Computed values

cubic C1 Hf1 (space group #225), mode I cleavage on (110), both surfaces Hf–C terminated, initial interplanar distance 1.64 Å at the cleavage plane | r²SCAN+rVV10 on r²SCAN geometries (remark: not checked against measurements) | ideal work of separation to form two surfaces relaxed with (1×1) periodicity: 8.35 J m-2 | rigid decohesion energy (sum over both surfaces, no relaxation): 8.99 J m-2 | ideal cleavage strength (rigid separation, estimated at the opening where the r2SCAN stress peaks): 52.0 GPa
cubic Cu (space group #225), cleavage along a (100) plane doped with Be at Cu sites, 3.92 Be atoms/nm² (1 per 4 primitive surface cells), charge-neutral supercell, cleaved between atomic layers 1.79 Å apart | RPBE on rescaled r²SCAN geometries (remark: not checked against measurements) | relaxed W_sep (total for the two surfaces): 2.58 J m-2
cubic Fe (space group #229), cleavage along a (100) plane doped with Al at Fe sites, 3.22 Al atoms/nm² (1 per 4 primitive surface cells), charge-neutral supercell, cleaved between atomic layers 1.39 Å apart | r²SCAN+rVV10 on rescaled PBEsol geometries (remark: not checked against measurements) | relaxed W_sep (total for the two surfaces): 5.17 J m-2
hexagonal Al1 N1 (space group #186), mode I cleavage on (0001), wurtzite, asymmetric cut between planes 1.90 Å apart, Al outermost on one half, N on the other | PBEsol on rescaled r²SCAN geometries (remark: not checked against measurements; may depend on the slab's thickness) | ideal work of separation to form two surfaces relaxed with (1×1) periodicity: 7.20 J m-2 | rigid decohesion energy (sum over both surfaces, no relaxation): 7.70 J m-2
orthorhombic Ge2 Ti1 (space group #70), mode I cleavage on (001), C54, lattice parameters b < a < c, interplanar spacing at the cut 2.19 Å, Ti and Ge in the top layer of each surface | r²SCAN+rVV10 on r²SCAN geometries (remark: not checked against measurements; the slab may have begun to change phase, so it may depend on the thickness) | ideal work of separation to form two surfaces relaxed with (1×1) periodicity: 3.81 J m-2
tetragonal O2 Zr1 (space group #137), mode I cleavage on (001), tetragonal phase, both surfaces O-terminated, cleaved across a 0.56 Å interplanar gap | r²SCAN+rVV10 on r²SCAN geometries (remark: not checked against measurements) | ideal work of separation to form two surfaces relaxed with (1×1) periodicity: 3.29 J m-2 | rigid decohesion energy (sum over both surfaces, no relaxation): 3.60 J m-2 | ideal cleavage strength (rigid separation, estimated at the opening where the r2SCAN stress peaks): 26.2 GPa
Ru (space group P63/mmc), cleavage through a sheet of Zn on Ru sites in the (0001) plane, 3.95 Zn per nm² or 1 per 4 primitive cells of the plane, neutral cell, cut between atomic planes 2.13 Å apart | PBEsol on rescaled r²SCAN geometries (remark: not checked against measurements; may be of another magnetic state) | relaxed W_sep (total for the two surfaces): 5.26 J m-2
cubic B1 N1 (space group #216), mode I cleavage on (111), separated into stepped faces in a 5.11 Å by 5.11 Å, 60° simulation cell | PBEsol on rescaled r²SCAN geometries (remark: not checked against measurements; may depend on the slab's thickness; the slab has begun to turn into another phase) | relaxed W_sep (two-surface total, lowest-energy r2SCAN geometry found): 8.98 J m-2